Computed values

crystal & system & method & ionization energy [eV] \\
\hline
GaTe & sheet, both in-plane lattice constants changed by +3% & LDA & 5.42 \\